According to scalar-relativistic PBE0, a neutral N atom interacting with a second neutral N atom in vacuum (lowest electronic state found, head-on collision, by centre-of-mass energy) (remark: not checked against measurements) has a r_min at 1 eV of 0.825 Å, a r_min at 3 eV of 0.809 Å, a r_min at 10 eV of 0.762 Å, a r_min at 30 eV of 0.679 Å, a r_min at 100 eV of 0.543 Å and a r_min at 300 eV of 0.3854 Å.

According to scalar-relativistic ωB97M-V, a free pair of neutral manganese and palladium atoms (lowest electronic state found, head-on collision, by centre-of-mass energy) (remark: not checked against measurements) has a r_min at 1 eV of 1.845 Å, a r_min at 3 eV of 1.738 Å, a r_min at 10 eV of 1.538 Å, a r_min at 30 eV of 1.295 Å, a r_min at 100 eV of 1.033 Å and a r_min at 300 eV of 0.811 Å.

At the scalar-relativistic Hartree-Fock level, a free pair of neutral aluminum and chromium atoms (lowest electronic state found, head-on collision, by centre-of-mass energy) (remark: not checked against measurements) shows a r_min at 1000 eV of 0.4332 Å and a r_min at 3000 eV of 0.2834 Å.

At the scalar-relativistic MP2 level, a free pair of neutral zinc and yttrium atoms (lowest electronic state found, head-on collision, by centre-of-mass energy) (remark: not checked against measurements; less sure, as one determinant describes the pair poorly) shows a r_min at 1 eV of 2.373 Å and a r_min at 10 eV of 1.659 Å.

According to scalar-relativistic PBE0, an isolated pair of neutral Be and Zn atoms (lowest electronic state found, head-on collision, by centre-of-mass energy) (remark: not checked against measurements) has a r_min at 1000 eV of 0.2984 Å and a r_min at 3000 eV of 0.1813 Å.

At the scalar-relativistic PBE0 level, a free pair of neutral gallium and antimony atoms (lowest electronic state found, head-on collision, by centre-of-mass energy) (remark: not checked against measurements) shows a r_min at 1000 eV of 0.644 Å and a r_min at 3000 eV of 0.4607 Å.

At the scalar-relativistic CCSD(T) level, a free pair of neutral xenon and thallium atoms (lowest electronic state found, head-on collision, by centre-of-mass energy) (remark: not checked against measurements; lacks spin-orbit coupling, which matters here) shows a r_min at 1 eV of 2.709 Å, a r_min at 3 eV of 2.380 Å, a r_min at 10 eV of 2.001 Å, a r_min at 30 eV of 1.665 Å and a r_min at 100 eV of 1.328 Å.

According to scalar-relativistic MP2, a free pair of neutral cobalt and lutetium atoms (lowest electronic state found, head-on collision, by centre-of-mass energy) (remark: not checked against measurements; less sure, as one determinant describes the pair poorly) has a r_min at 100 eV of 1.028 Å and a r_min at 300 eV of 0.834 Å.

At the scalar-relativistic Hartree-Fock level, a free pair of neutral iodine and iridium atoms (lowest electronic state found, head-on collision, by centre-of-mass energy) (remark: not checked against measurements) shows a r_min at 300 eV of 1.024 Å, a r_min at 1000 eV of 0.766 Å and a r_min at 3000 eV of 0.564 Å.

At the scalar-relativistic ωB97M-V level, a free pair of neutral yttrium and silver atoms (lowest electronic state found, head-on collision, by centre-of-mass energy) (remark: not checked against measurements) shows a r_min at 1000 eV of 0.682 Å and a r_min at 3000 eV of 0.481 Å.

At the scalar-relativistic MP2 level, a free pair of neutral germanium and yttrium atoms (lowest electronic state found, head-on collision, by centre-of-mass energy) (remark: not checked against measurements) shows a r_min at 3000 eV of 0.4328 Å.

At the scalar-relativistic LDA level, a free pair of neutral bromine and krypton atoms (lowest electronic state found, head-on collision, by centre-of-mass energy) (remark: not checked against measurements) shows a r_min at 1000 eV of 0.619 Å and a r_min at 3000 eV of 0.4342 Å.

At the scalar-relativistic CCSD(T) level, an isolated pair of neutral K and Pb atoms (lowest electronic state found, head-on collision, by centre-of-mass energy) (remark: not checked against measurements) shows a r_min at 300 eV of 0.891 Å and a r_min at 1000 eV of 0.641 Å.

At the scalar-relativistic LDA level, a free pair of neutral copper and rhodium atoms (lowest electronic state found, head-on collision, by centre-of-mass energy) (remark: not checked against measurements) shows a r_min at 1 eV of 1.692 Å, a r_min at 3 eV of 1.619 Å, a r_min at 10 eV of 1.468 Å, a r_min at 30 eV of 1.278 Å, a r_min at 100 eV of 1.042 Å and a r_min at 300 eV of 0.820 Å.

At the scalar-relativistic ωB97M-V level, a free pair of neutral bromine and strontium atoms (lowest electronic state found, head-on collision, by centre-of-mass energy) (remark: not checked against measurements) shows a r_min at 1000 eV of 0.625 Å and a r_min at 3000 eV of 0.4421 Å.

At the scalar-relativistic MP2 level, an isolated pair of neutral O and Na atoms (lowest electronic state found, head-on collision, by centre-of-mass energy) (remark: not checked against measurements) shows a r_min at 3000 eV of 0.1641 Å.

At the scalar-relativistic PBE0 level, a free pair of neutral arsenic and krypton atoms (lowest electronic state found, head-on collision, by centre-of-mass energy) (remark: not checked against measurements) shows a r_min at 1 eV of 2.604 Å, a r_min at 3 eV of 2.090 Å, a r_min at 10 eV of 1.707 Å, a r_min at 30 eV of 1.413 Å, a r_min at 100 eV of 1.101 Å and a r_min at 300 eV of 0.837 Å.

According to scalar-relativistic MP2, a neutral Hg atom interacting with a second neutral Hg atom in vacuum (lowest electronic state found, head-on collision, by centre-of-mass energy) (remark: not checked against measurements) has a r_min at 1 eV of 2.388 Å, a r_min at 3 eV of 2.155 Å, a r_min at 10 eV of 1.882 Å, a r_min at 30 eV of 1.624 Å, a r_min at 100 eV of 1.329 Å and a r_min at 300 eV of 1.066 Å.

At the scalar-relativistic Hartree-Fock level, a free pair of neutral potassium and barium atoms (lowest electronic state found, head-on collision, by centre-of-mass energy) (remark: not checked against measurements) shows a r_min at 1000 eV of 0.608 Å and a r_min at 3000 eV of 0.4164 Å.

At the scalar-relativistic PBE0 level, a free pair of neutral phosphorus and strontium atoms (lowest electronic state found, head-on collision, by centre-of-mass energy) (remark: not checked against measurements) shows a r_min at 1 eV of 1.995 Å, a r_min at 3 eV of 1.854 Å, a r_min at 10 eV of 1.605 Å, a r_min at 30 eV of 1.333 Å, a r_min at 100 eV of 1.044 Å and a r_min at 300 eV of 0.766 Å.

At the scalar-relativistic r2SCAN level, an isolated pair of neutral Cu and Zr atoms (lowest electronic state found, head-on collision, by centre-of-mass energy) (remark: not checked against measurements) shows a r_min at 1000 eV of 0.603 Å and a r_min at 3000 eV of 0.4229 Å.

At the scalar-relativistic MP2 level, a free pair of neutral fluorine and selenium atoms (lowest electronic state found, head-on collision, by centre-of-mass energy) (remark: not checked against measurements) shows a r_min at 1000 eV of 0.4245 Å and a r_min at 3000 eV of 0.2773 Å.

According to scalar-relativistic PBE0, a free pair of neutral silver and cesium atoms (lowest electronic state found, head-on collision, by centre-of-mass energy) (remark: not checked against measurements) has a r_min at 1 eV of 2.234 Å, a r_min at 3 eV of 2.060 Å, a r_min at 10 eV of 1.794 Å, a r_min at 30 eV of 1.527 Å, a r_min at 100 eV of 1.237 Å and a r_min at 300 eV of 0.991 Å.

According to scalar-relativistic CCSD(T), an isolated pair of neutral O and Mo atoms (lowest electronic state found, head-on collision, by centre-of-mass energy) (remark: not checked against measurements) has a r_min at 1000 eV of 0.4371 Å.

At the scalar-relativistic Hartree-Fock level, a free pair of neutral chromium and manganese atoms (lowest electronic state found, head-on collision, by centre-of-mass energy) (remark: not checked against measurements) shows a r_min at 3 eV of 1.961 Å, a r_min at 10 eV of 1.529 Å, a r_min at 30 eV of 1.180 Å, a r_min at 100 eV of 0.896 Å, a r_min at 300 eV of 0.691 Å and a r_min at 1000 eV of 0.510 Å.

According to scalar-relativistic r2SCAN, a free pair of neutral potassium and chromium atoms (lowest electronic state found, head-on collision, by centre-of-mass energy) (remark: not checked against measurements) has a r_min at 1 eV of 2.165 Å, a r_min at 3 eV of 1.859 Å, a r_min at 10 eV of 1.524 Å, a r_min at 30 eV of 1.235 Å, a r_min at 100 eV of 0.931 Å and a r_min at 300 eV of 0.703 Å.

According to scalar-relativistic Hartree-Fock, an isolated pair of neutral Ne and Cs atoms (lowest electronic state found, head-on collision, by centre-of-mass energy) (remark: not checked against measurements) has a r_min at 1000 eV of 0.511 Å.

At the scalar-relativistic r2SCAN level, a free pair of neutral cobalt and yttrium atoms (lowest electronic state found, head-on collision, by centre-of-mass energy) (remark: not checked against measurements; r2SCAN's free Co atom has a configuration that isn't the lowest in CCSD(T)) shows a r_min at 1 eV of 1.564 Å, a r_min at 3 eV of 1.505 Å, a r_min at 10 eV of 1.380 Å, a r_min at 30 eV of 1.214 Å and a r_min at 100 eV of 0.995 Å.

According to scalar-relativistic LDA, a neutral Tc atom interacting with a second neutral Tc atom in vacuum (lowest electronic state found, head-on collision, by centre-of-mass energy) (remark: not checked against measurements) has a r_min at 1 eV of 1.543 Å, a r_min at 3 eV of 1.512 Å, a r_min at 10 eV of 1.432 Å, a r_min at 30 eV of 1.301 Å, a r_min at 100 eV of 1.102 Å and a r_min at 300 eV of 0.900 Å.

At the scalar-relativistic CCSD(T) level, a free pair of neutral rubidium and tantalum atoms (lowest electronic state found, head-on collision, by centre-of-mass energy) (remark: not checked against measurements; lacks spin-orbit coupling, which matters here) shows a r_min at 10 eV of 1.783 Å, a r_min at 30 eV of 1.499 Å and a r_min at 100 eV of 1.192 Å.

At the scalar-relativistic PBE0 level, a free pair of neutral helium and xenon atoms (lowest electronic state found, head-on collision, by centre-of-mass energy) (remark: the same calculation in r2SCAN missed its lab check on noble gases' repulsion below 80 eV) shows a r_min at 1000 eV of 0.2926 Å and a r_min at 3000 eV of 0.1683 Å.

At the scalar-relativistic PBE0 level, a free pair of neutral helium and krypton atoms (lowest electronic state found, head-on collision, by centre-of-mass energy) (remark: the same calculation in r2SCAN missed its lab check on noble gases' repulsion below 80 eV) shows a r_min at 1 eV of 1.986 Å, a r_min at 3 eV of 1.671 Å, a r_min at 10 eV of 1.302 Å, a r_min at 30 eV of 0.945 Å, a r_min at 100 eV of 0.631 Å and a r_min at 300 eV of 0.420 Å.